Calculated properties

r2SCAN with HSE06 band edges run on InP (001) with a Tm overlayer (remark: this method failed a lab check: a barrier's change between two contacts on one III–V crystal; this method failed a lab check: a barrier's change between two nitrides or other such compounds on Si or Ge; 4f levels left out) finished: electron barrier = -0.25 eV, hole barrier = 1.59 eV
r2SCAN with HSE06 band edges run on GaSb (001) with a Ru₂Si overlayer (remark: this method failed a lab check: a barrier's change between two contacts on one III–V crystal; this method failed a lab check: a barrier's change between two nitrides or other such compounds on Si or Ge) finished: electron barrier = 0.38 eV, hole barrier = 0.15 eV